Q: What does HSE06 on r²SCAN+rVV10 geometries give for a free-standing (101) slab of polar orthorhombic (Pca21) HfO₂ with 6 cation layers (polar axis: c, cell area: 36 Å², adsorbed H₂O: 3 per face, H⁺ moved from positive to negative face: 1) (remark: not checked against measurements; the bare film is only metastable)?
A: The reaction energy per cell of the bare film taking up H₂O (negative when exothermic) is -8.908 eV.